compound	space group	functional	result
inverse perovskite LiBaH₃	-	DFT-r2SCAN	heat of formation -0.63 eV/atom
Re₁₀Ga₁₁Si₉ (010)	P2, No. 3	RPBE	energy of carbon adsorption with the revised Perdew–Burke–Ernzerhof (RPBE) functional 2.29 eV; energy of oxygen adsorption with the revised Perdew–Burke–Ernzerhof (RPBE) functional -0.15 eV; RPBE adsorption energy difference E_ads(C) − E_ads(O) 2.44 eV